First-principles data

* cubic BAs [F-43m], vacancy of B next to interstitial H, charge -2, nearly C3v symmetry: RPBE at r²SCAN's lattice (remark: the structure may be metastable in r2SCAN; may depend on the cell's size and k-points) H–As bond length at the defect 1.532 Å